First-principles data

| compound | system | theory | remark | result |
|---|---|---|---|---|
| In-Ga-O in the amorphous phase (In:Ga at. ratio 1:5) | mean spectrum of 8 random O atoms, quenched structure 3, no defects, broadening of 1 eV, energy axis shifted so the ZnO peak matches experiment | r²SCAN with half a core hole | not checked against measurements; a learned potential made the glass | peak cross-section of the O K-edge absorption (1st of 2 peaks) 1.04 Mb; peak cross-section of the O K-edge absorption (2nd of 2 peaks) 1.03 Mb |
| Ga-Zn-O in the amorphous phase (Ga:Zn at. ratio 1:2) | O atom (neighbours Ga at 1.84 Å (which has 4 O), Zn at 1.87 Å (4 O), Zn at 1.99 Å (4 O); 2.63 Å from the defect) at an O vacancy (charge +2; the missing O was bonded to 1 Ga and 2 Zn; nearest metals Zn at 2.1 Å, Ga at 2.5 Å, Zn at 2.5 Å, Ga at 2.6 Å and Ga at 3.7 Å), 1 eV smearing, energy calibration from the experimental ZnO peak position | LAK with a full core hole on r²SCAN geometries | not checked against measurements; a learned potential made the glass | peak cross-section of the O K-edge absorption (1st of 3 peaks) 1.11 Mb; peak cross-section of the O K-edge absorption (2nd of 3 peaks) 0.90 Mb; peak cross-section of the O K-edge absorption (3rd of 3 peaks) 0.45 Mb |
| amorphous 2:1:2 indium-gallium-zinc oxide | O atom (neighbours Ga at 1.82 Å (which has 4 O), Ga at 1.87 Å (4 O), Zn at 2.01 Å (5 O)), quenched structure 5, no defects, broadening of 1 eV, energy axis shifted so the ZnO peak matches experiment | LAK with a full core hole on r²SCAN geometries | not checked against measurements; a learned potential made the glass | peak cross-section of the O K-edge absorption (1st of 3 peaks) 1.32 Mb; peak cross-section of the O K-edge absorption (2nd of 3 peaks) 0.45 Mb; peak cross-section of the O K-edge absorption (3rd of 3 peaks) 0.41 Mb |
| amorphous 1:3:2 indium-gallium-zinc oxide | O atom (neighbours Zn at 1.87 Å (which has 4 O), Zn at 1.97 Å (4 O), In at 2.03 Å (5 O); 3.18 Å from the defect) at an O vacancy (charge +2; the missing O was bonded to 2 In and 2 Zn; nearest metals In at 2.0 Å, In at 2.2 Å, Zn at 2.7 Å, Zn at 3.2 Å and Zn at 3.7 Å), 1 eV smearing, energy calibration from the experimental ZnO peak position | r²SCAN with a full core hole | not checked against measurements; a learned potential made the glass | peak cross-section of the O K-edge absorption (1st of 4 peaks) 0.93 Mb; peak cross-section of the O K-edge absorption (2nd of 4 peaks) 0.84 Mb; peak cross-section of the O K-edge absorption (3rd of 4 peaks) 0.39 Mb; peak cross-section of the O K-edge absorption (4th of 4 peaks) 0.41 Mb |
| amorphous 3:1:2 indium-gallium-zinc oxide | mean spectrum of 8 random O atoms, quenched structure 6, no defects, broadening of 1 eV, energy axis shifted so the ZnO peak matches experiment | r²SCAN with a full core hole | not checked against measurements; a learned potential made the glass | peak cross-section of the O K-edge absorption (the only peak) 0.97 Mb |
| amorphous 1:2:1 indium-gallium-zinc oxide | O atom (neighbours In at 2.07 Å (which has 5 O), In at 2.09 Å (6 O), In at 2.12 Å (6 O)), quenched structure 6, no defects, broadening of 1 eV, energy axis shifted so the ZnO peak matches experiment | LAK with a full core hole on r²SCAN geometries | not checked against measurements; a learned potential made the glass | peak cross-section of the O K-edge absorption (1st of 3 peaks) 1.00 Mb; peak cross-section of the O K-edge absorption (2nd of 3 peaks) 0.67 Mb; peak cross-section of the O K-edge absorption (3rd of 3 peaks) 0.67 Mb |
| amorphous In-Ga-Zn oxide (In:Ga:Zn = 1:4:1) | O atom (of a hydroxyl; neighbours Ga at 1.87 Å (which has 4 O), Ga at 2.15 Å (5 O), In at 2.34 Å (6 O); H at 0.995 Å; 1.0 Å from the defect) at interstitial H (charge +1; as a hydroxyl; nearest metals Ga at 2.2 Å, Zn at 2.4 Å, Ga at 2.7 Å, In at 2.8 Å and In at 2.9 Å), 1 eV broadening, energy scale calibrated to ZnO's measured peak | r²SCAN with a full core hole | not checked against measurements; a learned potential made the glass | peak cross-section of the O K-edge absorption (1st of 4 peaks) 1.20 Mb; peak cross-section of the O K-edge absorption (2nd of 4 peaks) 1.09 Mb; peak cross-section of the O K-edge absorption (3rd of 4 peaks) 0.91 Mb; peak cross-section of the O K-edge absorption (4th of 4 peaks) 0.49 Mb |
| amorphous 1:1:2 indium-gallium-zinc oxide | O atom (of a hydroxyl; neighbours Zn at 2.05 Å (which has 5 O), Zn at 2.06 Å (4 O), In at 2.37 Å (5 O); H at 0.966 Å; 0.97 Å from the defect) at interstitial H (charge +1; as a hydroxyl; nearest metals Zn at 2.5 Å, Zn at 2.6 Å, In at 2.8 Å, Zn at 2.8 Å and Zn at 2.9 Å), 1 eV smearing, energy calibration from the experimental ZnO peak position | r²SCAN with half a core hole | not checked against measurements; a learned potential made the glass | peak cross-section of the O K-edge absorption (1st of 3 peaks) 0.89 Mb; peak cross-section of the O K-edge absorption (2nd of 3 peaks) 1.25 Mb; peak cross-section of the O K-edge absorption (3rd of 3 peaks) 0.46 Mb |
| amorphous 1:3:6 indium-gallium-zinc oxide | O atom (neighbours Ga at 1.85 Å (which has 4 O), Zn at 1.93 Å (4 O), Zn at 2.03 Å (4 O)), quenched structure 8, no defects, broadening of 1 eV, energy axis shifted so the ZnO peak matches experiment | r²SCAN with half a core hole | not checked against measurements; a learned potential made the glass | peak cross-section of the O K-edge absorption (1st of 3 peaks) 0.98 Mb; peak cross-section of the O K-edge absorption (2nd of 3 peaks) 1.05 Mb; peak cross-section of the O K-edge absorption (3rd of 3 peaks) 0.51 Mb |
| amorphous In-Ga oxide (In:Ga = 1:2) | O atom (neighbours Ga at 1.92 Å (which has 4 O), In at 2.05 Å (5 O), In at 2.14 Å (6 O)), defect-free, quenched sample 2, 1 eV broadening, energy scale calibrated to ZnO's measured peak | LAK with a full core hole on r²SCAN geometries | not checked against measurements; a learned potential made the glass | peak cross-section of the O K-edge absorption (1st of 3 peaks) 0.85 Mb; peak cross-section of the O K-edge absorption (2nd of 3 peaks) 0.78 Mb; peak cross-section of the O K-edge absorption (3rd of 3 peaks) 0.47 Mb |
| In-Zn-O in the amorphous phase (In:Zn at. ratio 2:1) | O atom (neighbours In at 2.14 Å (which has 5 O), In at 2.19 Å (5 O), In at 2.31 Å (4 O), In at 2.54 Å (6 O); 2.1 Å from the defect) at an O vacancy (charge 0; the missing O was bonded to 3 In; nearest metals In at 1.9 Å, In at 2.0 Å, In at 2.5 Å, Zn at 3.0 Å and Zn at 3.1 Å), 1 eV smearing, energy calibration from the experimental ZnO peak position | r²SCAN with half a core hole | not checked against measurements; a learned potential made the glass | peak cross-section of the O K-edge absorption (1st of 3 peaks) 1.21 Mb; peak cross-section of the O K-edge absorption (2nd of 3 peaks) 0.83 Mb; peak cross-section of the O K-edge absorption (3rd of 3 peaks) 0.47 Mb |
| Ga-Zn-O in the amorphous phase (Ga:Zn at. ratio 2:1) | O atom (neighbours Ga at 1.89 Å (which has 5 O), Ga at 1.90 Å (4 O), Zn at 2.02 Å (4 O), Zn at 2.09 Å (4 O); 3.89 Å from the defect) at an O vacancy (charge +2; the missing O was bonded to 2 Ga and 2 Zn; nearest metals Ga at 2.1 Å, Ga at 2.3 Å, Zn at 2.4 Å, Zn at 2.7 Å and Ga at 3.6 Å), 1 eV smearing, energy calibration from the experimental ZnO peak position | r²SCAN with half a core hole | not checked against measurements; a learned potential made the glass | peak cross-section of the O K-edge absorption (1st of 2 peaks) 1.09 Mb; peak cross-section of the O K-edge absorption (2nd of 2 peaks) 1.39 Mb |